DFT results

a-SiO2 slab carrying 1.4 free OH per nm² of surface, etch step (*O)2SiF2 + H2O(g) → (*O)SiF2(OH) + *OH (H2O breaking the Si-O back bond; once the site has reacted with 1 HF), at the Si that starts bonded to F at 1.58, F at 1.58, O at 1.59 and O at 1.61 Å, whose 1.61 Å bond breaks, 1.45 nm² cell | r²SCAN+rVV10 (remark: one patch of a glass that a learned potential made; one site of one small amorphous model; the surface is metastable, as it has a lower form) | zero-point energy correction to the barrier relative to the adsorbed reactant -0.10 eV | ΔE_ZPE of the transition state vs. separated reactants 0.00 eV | change in zero-point energy upon adsorption, before reaction 0.09 eV | ZPE(product) − ZPE(separated reactants) 0.09 eV
(0001) face of β-Si3N4 bearing 6.0 NH2 and 6.0 NH per 100 Å², reaction N-H* + InEt3 → N-InEt2* + C2H6 (first ligand exchange), 1.50 nm² cell | r²SCAN+rVV10 | ZPE correction to the activation energy relative to the adsorbed state -0.15 eV | change in zero-point energy from the separated reactants to the transition state -0.12 eV | ZPE contribution to the adsorption energy of the intact reactant 0.03 eV | ΔZPVE from isolated reactants to isolated products 0.03 eV